formula	symmetry	case	method	remark	result
phosphosilicate glass with one P to eight Si (modelled as Si32P4O74)	-	one HCl molecule, at one cell's lowest site, centred 3.22 Å from the nearest atom of the undisturbed glass, closest contact H to O 1.96 Å, at rest	r2SCAN+rVV10	the glass is a bond-switching model; for the intact gas, which may also react with the glass	molecular Bader charge -0.01 e; separation of the bonded atoms in the molecule 1.293 Å; maximum atomic displacement of the glass 0.03 Å; glass deformation energy E_def 0.03 eV
loss of I⁻ from gaseous BHI2⁻ to give BHI	-	-	ωB97M-V//ωB97X-D3(BJ)	not checked against measurements	D(0 K) 1.52 eV
beta-silicon nitride	-	Si_i, net spin 1 μB at charge -3 and 0 μB at charge -4, in a metastable form at charge -4	DD-r2SCAN	an unsure charge correction; such values missed their lab check	spectral width of the emission at T = 0 K (h⁺ capture, initial q = -4) 0.56 eV
electron-impact fragmentation of FeCl2(CO) gas into the anion FeCl2⁻ and the cation CO⁺	-	-	B2GP-PLYP-D3(BJ)//ωB97X-D3(BJ)	not checked against measurements; spin-contaminated	thermodynamic energy threshold E_thr at 0 K 12.61 eV
the reaction CO* → C* + O* on Al-terminated Al3Ti(110)	-	-	rev-vdW-DF2	not checked against measurements	reaction energy at infinite separation of the adsorbed species -1.20 eV
amorphous indium gallium zinc oxide with an atomic ratio of In:Ga:Zn = 1:4:1	-	O atom (bonded to 2 Ga and 1 Zn; 3.51 Å from the defect) at interstitial H (charge -1; as a hydroxyl; nearest metals Ga at 2.4 Å, Zn at 2.6 Å, In at 2.8 Å, In at 2.9 Å and Ga at 3.2 Å)	r2SCAN meta-GGA	such values missed their lab check; a learned potential made the glass; metals trap two of the electrons, and in HSE06 such forms are almost never as stable as charge +1	electric quadrupole coupling constant C_Q of the O-17 nucleus 5.96 MHz; asymmetry ηQ of the quadrupole coupling tensor 0.22
gas-phase reaction SbEt3 + NH3 → SbEt2(NH2) + C2H6	-	-	ωB97M-V//PBE0-D3(BJ)	not checked against measurements; the barrier from the reactants' complex may be much higher	one-step activation enthalpy at 298 K relative to the separated reactants 201.4 kJ mol⁻¹; GTS − ΣG(separated reactants) at 298 K and 1 bar, one step 245 kJ mol⁻¹; GTS − ΣG(separated reactants) at 500 K and 1 bar, one step 274 kJ mol⁻¹; GTS − ΣG(separated reactants) at 700 K and 1 bar, one step 303 kJ mol⁻¹
monoclinic hafnium oxide	P21/c	Ni_Hf, charge +1, spin 1/2, about C1 symmetry, nucleus: O with 3 Hf at 2.03 to 2.16 Å, 3.01 Å from the atom with the most spin	HSE06 hybrid DFT	a lower, rearranged state exists; the ground state is unsure	¹⁷O isotropic hyperfine coupling constant -2.90 MHz; anisotropic ¹⁷O hyperfine coupling constant b (A∥ = a + 2b) -3.36 MHz; nuclear quadrupole coupling constant of ¹⁷O -1.04 MHz; asymmetry of the EFG tensor 0.81; Voronoi spin population of the atom 0.017 electrons; local p-channel spin population (PAW-sphere projection) 0.016 electrons